Simulation summary

Within GGA-PBEsol, delta-AuSn is found to have an intrinsic resistivity at 300 K of 11 μΩ·cm. Experiment gives it a resistivity of 10 μΩ cm (nickel arsenide structure, 298 K, approximate).